DFT results

Within PBEsol on HSE06 geometries, F_{i}–Au_{Si} in diamond cubic silicon (charge 0, spin 1, about Cs symmetry, nucleus: Si with 4 Si at 2.36 Å, 3.71 Å from the atom with the most spin, mean of 4 alike) (remark: the ground state is unsure; the isotropic part lacks core polarization) is found to have a Si-29 contact hyperfine constant of -6.82 MHz and a silicon-29 dipolar hyperfine coupling constant (A∥ − A_iso)/2 of -1.27 MHz. Within DD-PBE0 on HSE06 geometries, the Ti_{i} defect in β-silicon nitride (charge 0, spin 1, about Ci symmetry, nucleus: Si with 4 N at 1.73 to 1.74 Å, 3.47 Å from the atom with the most spin, mean of 2 alike, the higher in isotropic coupling's size of 2 such) (remark: this charge is never the stable one; the isotropic part lacks core polarization) is found to have a Si-29 contact hyperfine constant of -12.3 MHz and a silicon-29 dipolar hyperfine coupling constant (A∥ − A_iso)/2 of -0.45 MHz. B on Si's site in alpha-quartz SiO2 [P3221] (charge +1, spin 1, about C2 symmetry, nucleus: Si with 4 O at 1.60 to 1.66 Å, 3.55 Å from the atom with the most spin, mean of 2 alike) was studied in HSE06 (remark: a lower, rearranged state exists; HSE06, which gave the structure, may spread the hole too far; the isotropic part lacks core polarization), where its Si-29 contact hyperfine constant equals 1.79 MHz and its silicon-29 dipolar hyperfine coupling constant (A∥ − A_iso)/2 equals -0.76 MHz. Cu on Si's site in 4H-SiC [P63mc] (4H polytype, charge -2, spin 1/2, on the hexagonal site of Si, about Cs symmetry, nucleus: Si with 4 C at 1.81 to 1.91 Å, 3.08 Å from the atom with the most spin, mean of 2 alike) was studied in HSE06 (remark: the isotropic part lacks core polarization), where its Si-29 contact hyperfine constant equals -7.15 MHz and its silicon-29 dipolar hyperfine coupling constant (A∥ − A_iso)/2 equals -0.88 MHz. Interstitial Si in zinc-blende SiGe [F-43m] (an ordered alloy, charge +1, spin 1/2, about C1 symmetry, nucleus: Si with 1 Si at 2.34 Å and 3 Ge at 2.40 to 2.41 Å, 3.39 Å from the atom with the most spin) was studied in r²SCAN on HSE06 geometries (remark: this charge is never the stable one; sensitive to the k-mesh; the isotropic part lacks core polarization), where its Si-29 contact hyperfine constant equals -31.4 MHz and its silicon-29 dipolar hyperfine coupling constant (A∥ − A_iso)/2 equals -1.50 MHz. The V_{Si} defect in sinoite (disilicon dinitride oxide) (charge +1, spin 1/2, about C1 symmetry, nucleus: Si with 1 O at 1.64 Å and 3 N at 1.70 to 1.72 Å, 1.64 Å from the atom with the most spin) was studied in DD-PBE0 on HSE06 geometries (remark: the state is in doubt; the isotropic part lacks core polarization), where its Si-29 contact hyperfine constant equals 42.3 MHz and its silicon-29 dipolar hyperfine coupling constant (A∥ − A_iso)/2 equals -1.10 MHz.